HfZrO4 (space group Cmmm), Pd on Zr's site by r2SCAN meta-GGA (remark: the spin is unsure) → local magnetic moment on the Pd atom in charge state -2, within its PAW sphere 1.40 μB, local magnetic moment on the Pd atom in charge state -3, within its PAW sphere 0.81 μB